ordered Ga0.75Al0.25N(0 1 0) (Cm), 7.9 Å film / DFT (PBE) (remark: doubtful: it includes the strain energy of another functional's geometry) / surface energy σ 1.89 J/m2
In2Ga2AlAs5 (Imm2), (100) surface, 6.2 Å film / DFT (PBEsol) / surface energy σ 0.68 J/m2
IrWO5 (Amm2), (110) surface, 5.5 Å film / r2SCAN meta-GGA (remark: doubtful: it includes the strain energy of another functional's geometry) / surface energy σ 0.94 J/m2
PtPdGeSi (Pmn21), (100) surface, 5.4 Å film / DFT (PBE) / surface energy σ 1.20 J/m2
face-centered cubic Au(0 0 1), 6.2 Å film / EAM (force field) / surface energy σ 1.24 J/m2 [measured: Au (Fm-3m): mean surface energy 1.39 J/m² (at the melting point)]
wurtzite AlP(10-10) (P63mc), 16.7 Å film / DFT-LDA (remark: doubtful: it includes the strain energy of another functional's geometry) / surface energy σ 0.95 J/m2
zinc-blende ZnS(1 1 0), 9.5 Å film / r2SCAN meta-GGA (remark: doubtful: it includes the strain energy of another functional's geometry) / surface energy σ 0.55 J/m2
Rh (Fm-3m), (110) surface, 10.7 Å film / MEAM (force field) / surface energy σ 2.92 J/m2
rutile MgF2(0 0 1), 7.7 Å film / revTPSS (remark: doubtful: it includes the strain energy of another functional's geometry) / surface energy σ 1.02 J/m2
4H-Ag(0001) (P63/mmc), 16.4 Å film / MEAM (force field) / surface energy σ 0.83 J/m2 [measured: Ag (Fm-3m): mean surface energy 1.14 J/m² (crystal-vapour)]
ordered Ge0.5Si0.5O2(1 0 0) (Cmmm), 9.2 Å film / r2SCAN meta-GGA / surface energy σ 1.46 J/m2
fcc Ni(1 1 0), 8.7 Å film / MEAM (force field) / surface energy σ 2.18 J/m2 [measured: Ni (Fm-3m): mean surface energy 2.28 J/m² (solid-vapor surface)]
Li2AgCd(1 0 0) (F-43m), 4.6 Å film / PBE+D3 (remark: doubtful: it includes the strain energy of another functional's geometry) / surface energy σ 0.95 J/m2
NbSn2(0 1 0) (Fddd), 4.9 Å film / DFT (PBEsol) / surface energy σ 1.20 J/m2
hexagonal WN(11-20) (P-6m2), 8.6 Å film / PET-OMAD-S (machine-learned potential) / surface energy σ 1.88 J/m2
Fe2Co3(0 0 1) (I4/mmm), 7.1 Å film / MEAM (force field) / surface energy σ 2.74 J/m2
B2 CsBr(1 1 0), 12.0 Å film / DFT (PBE) (remark: doubtful: it includes the strain energy of another functional's geometry) / surface energy σ 0.11 J/m2
ordered CdS0.5Se0.5(11-20) (R-3m), 7.9 Å film / DFT (PBE) / surface energy σ 0.42 J/m2
In2AlSb3(11-20) (P3m1), 4.5 Å film / PET-OMat-S (machine-learned potential) / surface energy σ 0.33 J/m2
PdIn2(0 1 0) (I4/mmm), 9.1 Å film / r2SCAN meta-GGA / surface energy σ 0.71 J/m2
Ni2Si (Pnma), (100) surface, 9.8 Å film / PET-OMat-S (machine-learned potential) / surface energy σ 1.82 J/m2
ordered In0.5Ga0.5Sb0.5As0.5(11-20) (R3m), 4.3 Å film / DFT (PBEsol) / surface energy σ 0.46 J/m2
HfWO4(0 1 0) (Cmmm), 3.5 Å film / DFT-LDA (remark: doubtful: it includes the strain energy of another functional's geometry) / surface energy σ 1.49 J/m2
MnFeTe2(10-10) (P-3m1), 14.4 Å film / SevenNet-l3i5 (machine-learned potential) / surface energy σ 0.24 J/m2